compound & symmetry & system & functional & remark & result \\
\hline
ordered Sr0.75Ca0.25Se & Cmmm, orthorhombic & -2.4% biaxial strain in the (001) plane & DFT (r2SCAN) & - & calculated E_g 2.46 eV \\
WMnFe4 & P63mc & - & SevenNet-0 (machine-learned potential) & - & V/N 11.8 Å³ per atom \\
TiCrB & P-62m & - & rev-vdW-DF2 & doubtful: it includes the strain energy of another functional's geometry & heat of formation -0.46 eV/atom \\
LuCuSn & P6_3mc, hexagonal & - & MACE-MPA-0 (machine-learned potential) & - & heat of formation -0.57 eV/atom \\